Crystal & Symmetry & System & Theory & Computed lowest direct band-gap energy E$_{dir}$ [eV] \\
\hline
strontium zirconium titanium oxide (Sr$_2$ZrTiO$_6$) & I4/m & +1.5% biaxial strain in the (110) plane & DFT-PBEsol & 2.616 \\